Mn2SeSO8 [Amm2] by MACE-MPA-0 (machine-learned potential) → lowest zone-center optical phonon frequency (negative if imaginary) 78.93 cm-1
SrCaRu2O6 [I-42m], -2% uniaxial strain along [100] by r²SCAN → cell parameter along the c axis 7.681 Å, mass density 6.030 g cm⁻³, average distance from each atom to its closest neighbor 2.058 Å, shortest Sr nearest-neighbour distance 2.498 Å, distance from Sr to its farthest first-shell neighbor 3.036 Å, mean transverse normal strain 0.656 %